First-principles data

Crystal & Symmetry & Theory & Remark & Formation energy from the elements [eV per atom] \\
\hline
NaHTe & P2_1/m, No. 11 & MACE-MPA-0 (machine-learned potential) & doubtful: it relaxed to a cell whose proportions differ from the given one's by over 8% & -0.42 \\